| Compound | Symmetry | Method | Spectral width of the hyperbolic regime [eV] | avg. Im ε_inter for λ from 800 to 2500 nm |
|---|---|---|---|---|
| VNi12Sn3 | P4/mmm | r²SCAN | 0.00 | 66 |
| tetragonal ordered Sr0.25Ca0.75Ag | P4/mmm | r²SCAN | 0.00 | 4.8 |
| Y3Rh8Pt | R-3m | r²SCAN | 0.00 | 55 |
| NbVRh6 | P4/mmm | r²SCAN | 0.00 | 56 |